First-principles data

Within DFT (PBEsol), Au substituting for Al in Ti3AlC [C2/m] (1 in 7) is found to have a density of states within about 0.4 eV of the Fermi energy of 0.655 states/eV per atom.

Within DFT (PBEsol), a neutral magnesium antisite on the zinc site (Mg_Zn) (14-fold site) in intermetallic Mg5CuZn4 [No. 123] (40-atom cell) is found to have a density of states within about 0.4 eV of the Fermi energy of 0.289 states/eV per atom.

Within r2SCAN meta-GGA, a neutral aluminum-site vacancy (V_Al) (next to 4 Al and 8 Mn) in intermetallic Mn2AgAl3 [No. 123] (24-atom cell) is found to have a density of states within about 0.4 eV of the Fermi energy of 0.424 states/eV per atom, a spin polarization around the Fermi energy of -20.99 %, a total spin moment per cell of 22.93 μ_B and a largest local spin magnetic moment μ_spin of 3.084 μ_B.

Within r²SCAN+D3(BJ), an antimony-for-tin substitution (Sb_Sn) (site 4 of 4) in Sn4S6SeTe [No. 156] (1 in 16) is found to have a density of states within about 0.4 eV of the Fermi energy of 0.143 states/eV per atom.

Within DFT (PBEsol), a neutral lanthanum-site vacancy (V_La) (8-fold site) in intermetallic La8AgGa2 [No. 2] (33-atom cell) is found to have a density of states within about 0.4 eV of the Fermi energy of 1.203 states/eV per atom.

Within r²SCAN+rVV10, intermetallic Ag2La4HgSn [No. 47] is found to have a density of states within about 0.4 eV of the Fermi energy of 0.900 states/eV per atom.

Within r²SCAN+D3(BJ), HfZrNb2S8 [C2/m] is found to have a density of states within about 0.4 eV of the Fermi energy of 0.351 states/eV per atom.

intermetallic FeCo2Pt [No. 123] was studied in r2SCAN meta-GGA, where its density of states within about 0.4 eV of the Fermi energy equals 0.709 states/eV per atom, its spin polarization around the Fermi energy equals -66.76 % and its largest local spin magnetic moment μ_spin equals 3.176 μ_B.

Y2Ni4CuAs3 (yttrium nickel copper arsenide) [No. 115] was studied in r²SCAN+rVV10, where its density of states within about 0.4 eV of the Fermi energy equals 0.536 states/eV per atom.

A hafnium-for-scandium substitution (Hf_Sc) (next to 7 Ga) in intermetallic Sc4PdGa3 [No. 25] (1 in 16) was studied in HSE06 hybrid DFT, where its density of states within about 0.4 eV of the Fermi energy equals 0.541 states/eV per atom.

A neutral Ni-on-Si antisite (9-fold site) in HfNi6Si4 [P-6m2] (33-atom cell) was studied in r2SCAN meta-GGA (remark: doubtful: the average over energy may be far from the value at the Fermi level itself, and can even change the other way), where its density of states within about 0.4 eV of the Fermi energy equals 0.531 states/eV per atom.

A neutral antimony-site vacancy (V_Sb) in In7As5Sb2 [No. 71] (28-atom cell) was studied in DFT (PBEsol), where its density of states within about 0.4 eV of the Fermi energy equals 0.448 states/eV per atom.

A gallium-for-germanium substitution (Ga_Ge) in GeSi12C [No. 160] (1 in 4) was studied in HISS, where its density of states within about 0.4 eV of the Fermi energy equals 0.058 states/eV per atom.

intermetallic TiNb2Co4Ag [No. 12] was studied in r2SCAN meta-GGA, where its density of states within about 0.4 eV of the Fermi energy equals 0.541 states/eV per atom, its spin polarization around the Fermi energy equals 41.12 % and its largest local spin magnetic moment μ_spin equals 1.382 μ_B.

Within rMS-RPBEl, Sb substituting for Si in YAu2Si2 [I4/mmm] (1 in 10) is found to have a density of states within about 0.4 eV of the Fermi energy of 0.228 states/eV per atom.

A sodium-for-calcium substitution (Na_Ca) in intermetallic CaGa4 [No. 139] (1 in 9) was studied in HSE06 hybrid DFT (remark: doubtful), where its density of states within about 0.4 eV of the Fermi energy equals 0.216 states/eV per atom.